Calculated properties

SrLaI2Br2 in No. 15 was studied in r2SCAN+rVV10, where its density of states at the Fermi level with spin-orbit coupling equals 0.09 per eV per atom. Y2Ge2Bi in No. 127 was studied in DFT (r2SCAN), where its density of states at the Fermi level with spin-orbit coupling equals 0.47 per eV per atom. FrPd2Sb in No. 59 was studied in r2SCAN+rVV10, where its density of states at the Fermi level with spin-orbit coupling equals 0.43 per eV per atom. Cs3Cu2HgCl9 in No. 164 was studied in r2SCAN+U+rVV10, where its density of states at the Fermi level with spin-orbit coupling equals 0.23 per eV per atom.